HSE06 predicts that triclinic Ti10ON [P-1, #2] (remark: doubtful: it includes the strain energy of another functional's geometry) has a heat of formation of -0.86 eV atom⁻¹.
r2SCAN+SOC predicts that a neutral missing Al atom (site 1 of 3) in tetragonal Ca2PdZn3Al4 [P-4m2, #115] (cell size N_atoms = 30) has a density of electronic states g(E) within roughly 0.4 eV on either side of the Fermi level of 0.463 states/eV per atom.
PBEsol gives Ag7Cu3 [P4mm] an elastic modulus C33 of 146.9 GPa, an elastic modulus C44 of 68.66 GPa, a polycrystalline Poisson's ratio ν (Hill average) of 0.362, a longitudinal sound velocity v_l (polycrystalline) of 4.185 km s⁻¹, a speed of sound (shear waves, polycrystal) of 1.948 km s⁻¹ and an elastic Debye temperature θ_D of 264.4 K.
HSEsol predicts that Pt3Pd2 [I4/mmm] has a theoretical band gap E_g of 0.00 eV.